alpha-AlAsO$_{4}$, (0001) in-plane biaxial strain of +0.75%; r²SCAN (remark: without LO-TO splitting); highest zone-center phonon 1026 cm-1
Hf1 S6 Ti1 Zr1 in P3m1, no. 156, -1.5% strain applied along the [11$\bar{2}$0] axis; PET-OMat-S+D3(BJ) (machine-learned potential) (remark: without LO-TO splitting); highest zone-center phonon 365 cm-1
Co4 Ga3 Ge1 in P4/mmm, no. 123, +1% strain applied along the [110] axis; r²SCAN+rVV10; density of states within about 0.2 eV of the Fermi level 0.385 states/eV per atom; spin polarisation near the Fermi level 28.69 %; largest spin moment on one atom 0.772 μB; energy relative to the unstrained cell 0.778 meV/atom; uniaxial stress, positive in tension 2.105 GPa
ordered CdSiP$_{0.5}$Sb$_{0.5}$As in C2, no. 5; LDA; computed band gap 0.55 eV